Simulation summary

According to r2SCAN on HSE06 geometries, a Cu dopant on an Y site (Cu_Y) in cubic Y2O3 (charge +1, spin 1/2, on the Y site with 6 O at a mean 2.28 Å, about C1 symmetry, nucleus: Y with 6 O at 2.21 to 2.37 Å, 2.37 Å from the atom with the most spin) (remark: hardly checked against measurements for such a metal; the isotropic part lacks core polarization) has an isotropic hyperfine constant a of yttrium-89 of 5.27 MHz and an axial component b of the ⁸⁹Y hyperfine tensor (where A∥ = a + 2b) of 0.21 MHz.